Calculated properties

At the MACE-MPA-0 (machine-learned potential) level, Co2Pd(110) surface in I4/mmm (5.6 Å thin film) shows a surface energy of 1.87 J m-2.

At the r²SCAN+D3(BJ) level, ZnTe(110) surface in F-43m (15.0 Å thin film) (remark: doubtful: it includes the strain energy of another functional's geometry) shows a surface energy of 0.46 J m-2. When it is measured, the surface energy is 0.56 J/m² ((110) face, fracture energy, fracture experiments).